Si0.5Ge0.5(100)-(2×1), with one H on each dimer atom, surface Si atom (bonded to H, Si and Ge, and to C of the adsorbate; 0.1 Å above the adsorbate-free surface's top heavy atom) beside reacted C2H2 (inserted into a surface Ge-Si bond), coverage 0.82 per nm²; r2SCAN ΔSCF on r2SCAN+rVV10 geometries (remark: one random arrangement of the alloy; other products may be lower); BE(Si 2p3/2) relative to E_vac of the surface prior to adsorption (single-line experimental calibration): 104.33 eV; ΔBE(Si 2p3/2) vs. the substrate peak: 0.37 eV; initial-state contribution to the Si 2p3/2 core-level shift relative to the substrate peak: -0.14 eV; Si 2p3/2 XPS shift due to final-state effects, measured from the substrate's own peak: 0.51 eV